According to PET-MAD-S 1.6+D3(BJ) (machine-learned potential), Cs4HITe (I4mm) has a C44 of 4.18 GPa, a Hill-averaged Poisson ratio of 0.297, a longitudinal sound speed in the polycrystalline material of 2.142 km s⁻¹, a polycrystalline transverse sound velocity of 1.150 km s⁻¹ and a θ_D^el of 106.9 K. According to GGA-PBEsol, IrMgRuTi (F-43m) has a C44 of 94.19 GPa, a Hill-averaged Poisson ratio of 0.303, a longitudinal sound speed in the polycrystalline material of 5.501 km s⁻¹, a polycrystalline transverse sound velocity of 2.922 km s⁻¹ and a θ_D^el of 400.4 K. At the PET-OMat-S (machine-learned potential) level, Al4AsP3 (P3m1) shows a C44 of 37.53 GPa, a Hill-averaged Poisson ratio of 0.259, a hardness (Vickers, empirical estimate) of 6.706 GPa, a longitudinal sound speed in the polycrystalline material of 7.159 km s⁻¹, a polycrystalline transverse sound velocity of 4.085 km s⁻¹ and a θ_D^el of 486.0 K. At the MACE-MPA-0 (machine-learned potential) level, AlInTi2 (I-4m2) shows a C44 of 60.29 GPa and a Hill-averaged Poisson ratio of 0.279.